According to r2SCAN, an In atom (bonded to 4 O; to 5 O without the defect; 2.39 Å from the defect) at an O vacancy (charge +2; the missing O was bonded to 2 In and 2 Zn; nearest metals In at 2.4 Å, Zn at 2.4 Å, Zn at 2.5 Å, In at 2.7 Å and Ga at 3.4 Å) in low-density a-InGaZnO4 model with ρ = 5.24 g·cm⁻³ (remark: such values missed their lab check, which had only other elements; a learned potential made the glass) has a ¹¹⁵In quadrupole coupling C_Q (eQV_zz/h) of -253 MHz and an electric-field-gradient (EFG) asymmetry η of 0.63.